{"formula": "In4ClI3", "sg": "Cmmm", "case": "palladium replacing indium (PdIn) (next to 1 Cl and 5 I), substituted fraction x = 1/16", "xc": "DFT (r2SCAN)", "net μ_spin per cell [μB]": 1, "highest spin magnetic moment among all atomic sites [μB]": 0.592}
{"formula": "LiLa2FeO6", "sg": "R-3", "case": "germanium replacing oxygen (GeO), substituted fraction x = 1/24", "xc": "r2SCAN+rVV10", "remark": "not the ground state", "net μ_spin per cell [μB]": 16, "highest spin magnetic moment among all atomic sites [μB]": 3.173}
{"formula": "NaCuZr2F11", "sg": "P-1", "case": "neutral fluorine vacancy (VF) (site 1 of 6), calculated in a cell of 30 atoms", "xc": "DFT (r2SCAN)", "remark": "doubtful", "net μ_spin per cell [μB]": 0.377, "highest spin magnetic moment among all atomic sites [μB]": 0.594}
{"formula": "Cd5ZnSTe5", "sg": "P3m1", "case": "copper replacing cadmium (CuCd) (site 4 of 5), substituted fraction x = 1/15", "xc": "DFT (r2SCAN)", "remark": "doubtful: the moment doesn't fit the electron count, so bands are partly filled on this k-mesh", "net μ_spin per cell [μB]": 0.542, "highest spin magnetic moment among all atomic sites [μB]": 0.188}
{"formula": "SnCr2Te4", "sg": "I4_1/amd", "case": "neutral tin vacancy (VSn), calculated in a cell of 28 atoms", "xc": "DFT (r2SCAN)", "net μ_spin per cell [μB]": 24, "highest spin magnetic moment among all atomic sites [μB]": 3.462}
{"formula": "2H-tungsten disulfide", "sg": "P6_3/mmc", "case": "gold replacing tungsten (AuW), substituted fraction x = 1/8", "xc": "PBEsol+SOC", "remark": "doubtful", "net μ_spin per cell [μB]": 0.045, "highest spin magnetic moment among all atomic sites [μB]": 0.003}
{"formula": "HP2-silicon disulfide", "case": "lithium replacing silicon (LiSi) (site 2 of 3), substituted fraction x = 1/12", "xc": "TASK", "net μ_spin per cell [μB]": 1, "highest spin magnetic moment among all atomic sites [μB]": 0.289}
{"formula": "nickel orthosilicate spinel", "case": "carbon replacing oxygen (CO), x_C = 12.5%", "xc": "PBEsol+U+SOC", "net μ_spin per cell [μB]": 5.984, "highest spin magnetic moment among all atomic sites [μB]": 1.755, "maximum absolute site-resolved orbital moment m_orb [μB]": 0.189}
{"formula": "InGa4Al3As8", "sg": "Pm", "case": "iron replacing gallium (FeGa) (site 4 of 4), substituted fraction x = 1/16", "xc": "DFT (r2SCAN)", "net μ_spin per cell [μB]": 5, "highest spin magnetic moment among all atomic sites [μB]": 3.627}
{"formula": "VO3", "sg": "C2/m", "case": "P substituting for O (site 3 of 6), 8.33% P", "xc": "BEEF-vdW", "net μ_spin per cell [μB]": 3, "highest spin magnetic moment among all atomic sites [μB]": 1.225}
{"formula": "Si4Ge3Sn", "sg": "Pmm2", "case": "neutral germanium vacancy (VGe) (site 1 of 2), calculated in a cell of 32 atoms", "xc": "mBJ", "remark": "doubtful", "net μ_spin per cell [μB]": 0.365, "highest spin magnetic moment among all atomic sites [μB]": 0.193}
{"formula": "Li4OsH6", "sg": "R-3c", "case": "rhenium replacing osmium (ReOs), substituted fraction x = 1/4", "xc": "r2SCAN+SOC", "remark": "doubtful", "net μ_spin per cell [μB]": 0.482, "highest spin magnetic moment among all atomic sites [μB]": 0.420, "maximum absolute site-resolved orbital moment m_orb [μB]": 0.539}
{"formula": "KInTe2", "sg": "I4/mcm", "case": "neutral tellurium-on-indium antisite (TeIn), calculated in a cell of 32 atoms", "xc": "hybrid DFT (HSE06)", "net μ_spin per cell [μB]": 1, "highest spin magnetic moment among all atomic sites [μB]": 0.314}
{"formula": "AgCu2PS4", "sg": "Pmn2_1", "case": "cobalt replacing silver (CoAg), substituted fraction x = 1/4", "xc": "r2SCAN+rVV10", "net μ_spin per cell [μB]": 2, "highest spin magnetic moment among all atomic sites [μB]": 1.798}
{"formula": "Fr2GeP2", "sg": "Ibam", "case": "neutral phosphorus vacancy (VP), calculated in a cell of 30 atoms", "xc": "DFT (r2SCAN)", "net μ_spin per cell [μB]": 1, "highest spin magnetic moment among all atomic sites [μB]": 0.164}
{"formula": "Na4FeO3", "sg": "Cc", "case": "neutral iron self-interstitial (Fe_i), calculated in a cell of 48 atoms", "xc": "DFT (r2SCAN)", "net μ_spin per cell [μB]": 26, "highest spin magnetic moment among all atomic sites [μB]": 3.464}